DFT results

Crystal; Symmetry; System; Theory; Remark; Result
ordered Ba₀.₅Sr₀.₅HfO₃; P4/mmm; (001) in-plane biaxial strain of +2%, no out-of-plane cell relaxation; PBE; doubtful; "hole mass (harmonic mean over directions) 1.308 m_e; energy relative to the unstrained cell 13.40 meV/atom"
ThCu₂; P6/mmm; -; PBEsol; -; lowest optical phonon at the zone centre (negative if imaginary) 127.8 cm⁻¹
inverse Heusler Mn₂CoAl; F4̄3m; +0.8% isotropic strain within the (001) plane; MACE-MPA-0 (machine-learned potential); -; "energy relative to the unstrained cell 0.791 meV/atom; mean in-plane stress, positive in tension 1.354 GPa"
6R-CaSi₂; -; -; PBEsol; -; density of states within about 0.2 eV of the Fermi level 0.176 states/eV per atom